DFT results

Calculations on a Si dangling bond (backed by two C and one N) with added SH near the interface of nitrided SiO2 on 4H-SiC(11-20) (0.7 Å into the 4H-SiC from interface 2) with HISS (remark: one site in one model; one charge is only metastable; a lower structure may be missing; the same calculation in HSE06 missed its lab check) yield a Fermi level above the 4H-SiC VBM at which charge states +1 and 0 have equal formation energy of -0.35 eV.